- cubic ScHfMo4 (F-43m, no. 216): PBEsol+DMFT long-time d-shell moment in the paramagnet (maximum over sites) 0.076 μ_B, largest instantaneous d-shell moment m_inst 1.773 μ_B, quasiparticle mass enhancement 1.065
- hexagonal VS (vanadium monosulfide) (P-6m2, no. 187), using the NbS cell parameters: PBEsol+DMFT long-time d-shell moment in the paramagnet (maximum over sites) 0.968 μ_B, largest instantaneous d-shell moment m_inst 2.186 μ_B, quasiparticle mass enhancement 1.896
- D022 vanadium trialuminide: PBEsol+DMFT long-time d-shell moment in the paramagnet (maximum over sites) 0.199 μ_B, largest instantaneous d-shell moment m_inst 1.847 μ_B, quasiparticle mass enhancement 1.257
- hexagonal Ta5NbC6 (P-62m, no. 189): PBEsol+DMFT long-time d-shell moment in the paramagnet (maximum over sites) 0.143 μ_B, largest instantaneous d-shell moment m_inst 1.667 μ_B, quasiparticle mass enhancement 1.027